Calculated properties

Task: estimate the HSE06 result for BaSn2Cl6 (C2/m).
Answer: calculated smallest direct gap 4.00 eV

Task: estimate the HSE06 result for AgInSiSe4 (I-4).
Answer: calculated smallest direct gap 2.34 eV, crystal density 5.12 g/cm3 and energy relative to competing phases 12 meV per atom